First-principles data

InGaZnO4 (amorphous), O atom (bonded to 2 In and 1 Zn; 3.17 Å from the defect) at an O vacancy (charge +2; the missing O was bonded to 2 In and 2 Zn; nearest metals Zn at 2.2 Å, In at 2.3 Å, In at 2.4 Å, Zn at 2.5 Å and Zn at 3.4 Å) | HSE06 on r²SCAN geometries (remark: such values missed their lab check; a learned potential made the glass) | C_Q (e²qQ/h) of ¹⁷O: 4.40 MHz
hydrogenated amorphous carbon with 36 atomic percent hydrogen (simulated as C96H54), one N2 molecule, at rest in the lowest-energy site of one cell, centered 2.69 Å from the nearest atom of the pristine glass, shortest contact N–H 2.62 Å | r²SCAN+rVV10 (remark: the glass is a bond-switching model; for the intact gas, which may also react with the glass) | net Bader charge on the molecule: -0.02 e | bond distance within the molecule: 1.113 angstrom | maximum atomic displacement of the glass: 0.09 angstrom | strain energy of the glass network: 0.00 eV
stepped Si(001)-2x1:H surface, SB steps, rebonded edge structure, reaction H* + H* → H2(g) (recombinative desorption) at two neighbouring rebonded atoms at a step's foot (Si-H and Si-H), A = 4.73 nm² per surface cell | transition-state theory on rev-vdW-DF2//r²SCAN+rVV10 (remark: r2SCAN+rVV10 missed its lab check on barriers) | log10 of the rate constant in s⁻¹ at 400 °C: -1.3 | log10 of the rate constant in s⁻¹ at 600 °C: 2.3 | log10 of the rate constant in s⁻¹ at 800 °C: 4.5 | log10 of the rate constant in s⁻¹ at 1000 °C: 6.1
layered hexagonal GaN alloyed with Dy (8.33% of the cation sublattice), flat layers imposed, fully relaxed, single Ga44Dy4N48 SQS | r²SCAN+rVV10 | effective coordination number (ECN) of Ga: 3.6 | mean bond length around Ga: 1.953 angstrom | effective coordination number (ECN) of Dy: 4.6 | mean bond length around Dy: 2.232 angstrom | effective coordination number (ECN) of N: 3.5 | mean bond length around N: 1.962 angstrom
gaseous Hf(NEt2)4, name: tetrakis(diethylamido)hafnium | ωB97M-V//ωB97X-D3(BJ) | N 2p character of the orbital vacated on vertical ionization: 74 % | H 1s character of the orbital vacated on vertical ionization: 12 % | C 2p character of the orbital vacated on vertical ionization: 7 % | RMS radius of the vertically ionized orbital: 2.0 angstrom
Cu2O(100) with 5.6 bridging OH per 100 Å² (model for the native oxide on copper), reaction Ru(EtCp)2 → Ru(EtCp)* + EtCp* (Ru(EtCp)2 = bis(ethylcyclopentadienyl)ruthenium), A = 1.43 nm² per cell | HSE06-D3(BJ)//r²SCAN+rVV10 (remark: not checked against measurements) | reaction energy from the separated reactants to the adsorbed products: 1.94 eV
gas-phase dissociation Ta(NEt)I3⁻ → TaI3 + NEt⁻ | ωB97M-V//ωB97X-D3(BJ) (remark: not checked against measurements; a ground state's spin is unsure) | reaction energy for dissociation at 0 K: 7.78 eV
freestanding ZrO2 membrane with (111) faces and 5 cation layers, derived from the cubic Fm-3m polymorph, at -1.5% biaxial strain, bare, held to its symmetry | r²SCAN on r²SCAN+rVV10 geometries (remark: not checked against measurements; keeps its phase only while its symmetry is held) | specific surface energy (mean of both faces, relative to the equally strained crystal): 0.90 J/m^2 | energy relative to the unstrained bulk monoclinic (P21/c) phase: 429.3 meV per cation | abs(E_vac(top face) − E_vac(bottom face)): 0.00 eV
MgO (Fm-3m), interstitial Ti | DD-RSH-CAM (remark: a lower state may be missing; the guest may have taken a host atom's site; a further charge may be stable; this method missed its lab check) | highest thermodynamically stable charge state: 4 e
Al(CH3)F(ads) → AlF(ads) + CH3(ads) on Mo(110) | rev-vdW-DF2 (remark: this method puts whole depositions too far uphill) | reaction energy with each species adsorbed separately: -0.63 eV
amorphous In-Ga oxide (In:Ga = 2:1), Ga atom (bonded to 4 O; 1.91 Å from the defect) at an O vacancy holding one H (charge +1; as H on metal; the missing O was bonded to 2 In and 1 Ga; nearest metals Ga at 1.9 Å, In at 2.0 Å, In at 2.1 Å, Ga at 3.4 Å and In at 3.6 Å) | HSE06 on r²SCAN geometries (remark: such values missed their lab check; a learned potential made the glass) | nuclear quadrupole coupling constant C_Q of ⁷¹Ga: 24.2 MHz
amorphous 3:1:2 indium-gallium-zinc oxide, O atom (bonded to 3 In and 1 Zn at 2.04 to 2.41 Å), pristine, quenched model 4 | LAK on r²SCAN geometries (remark: such values missed their lab check; a learned potential made the glass) | C_Q (e²qQ/h) of ¹⁷O: 3.06 MHz